First-principles data

Formula, Symmetry, Functional, Remark, Bulk modulus divided by modulus of rigidity, Longitudinal wave speed c_L [km s⁻¹], Shear sound velocity [km s⁻¹], Debye velocity [km s⁻¹], Debye characteristic temperature [K], Minimum lattice thermal conductivity [W/mK]
Cu₂InTeS₂, Cc, r2SCAN meta-GGA, "metallic, and in good metals electrons carry most of the heat", 3.25, 4.23, 1.98, 2.22, 235, 0.57
InGa7Sb8, F-43m, r2SCAN+rVV10, -, 1.67, 4.17, 2.41, 2.67, 258, 0.53
Zr₅VAu₂, P4̄m2, r2SCAN meta-GGA, "metallic, and in good metals electrons carry most of the heat", 2.04, 4.72, 2.57, 2.86, 314, 0.74
Zr₂Ru₃Sb₂, R3m, r2SCAN meta-GGA, -, 2.02, 5.64, 3.08, 3.44, 388, 0.94
Mn₂AuN, P2₁/m, r2SCAN meta-GGA, "metallic, and in good metals electrons carry most of the heat", 2.68, 4.33, 2.16, 2.42, 307, 0.87
MnNiSn, F4̄3m, r2SCAN meta-GGA, "metallic, and in good metals electrons carry most of the heat", 2.30, 4.62, 2.43, 2.71, 314, 0.79
RuRh₂Pt₂, Immm, r2SCAN meta-GGA, "metallic, and in good metals electrons carry most of the heat", 2.03, 5.43, 2.96, 3.30, 405, 1.1
Ba₄NiO₆, R3̄c, r2SCAN+U, -, 2.02, 4.62, 2.52, 2.82, 327, 0.82
PtF₃, R3̄, r2SCAN meta-GGA, -, 2.45, 2.91, 1.49, 1.67, 210, 0.58
BaZnZr₂N₄, Cmcm, r2SCAN meta-GGA, -, 1.96, 6.44, 3.55, 3.96, 490, 1.3
Y6Sn2SbSe3, C2/m, r2SCAN+rVV10, "metallic, and in good metals electrons carry most of the heat", 1.62, 4.59, 2.67, 2.96, 294, 0.61
FeGeSe, P2₁/c, r2SCAN meta-GGA, -, 1.22, 6.01, 3.76, 4.14, 495, 1.2